First-principles data

ωB97X-D3(BJ) gives the addition channel of the gas-phase RuOF4 + SiH2Cl2 reaction leading to Ru(SiH2ClO)ClF4 a Hirshfeld partial charge on the Ru atom of the first reactant of 1.00 e, a r(Si-Cl) for the reacting bond of reactant 2 of 2.04 angstrom, a Mayer's bond order for the reacting silicon-chlorine bond in the second-listed reactant of 1.18 and a Hirshfeld partial charge on the Si atom of the second reactant of 0.35 e.